V2Pd2GeSi in Pmc21, on the lattice of Ta2Pd2GeSi / AM05 / calculated band gap: 0.00 eV
ScTa2In4 in I4/mmm / DFT-PBEsol / average volume per atom: 20.7 Å^3/atom
Cr4Zn2CS in P-3m1 / DFT-PBEsol (remark: not the ground state) / magnetic moment per atom: 0.29 Bohr magnetons per atom
Sn2Zr2S7Se in P3m1 / HSE03 / photon energy at which the absorption coefficient reaches 10 μm⁻¹: 2.217 eV / reflectance (589 nm): 31.71 % / refractive index at 589 nm: 3.552 / k (589 nm): 0.291 / refractive index at 193 nm: 2.485 / k (193 nm): 2.197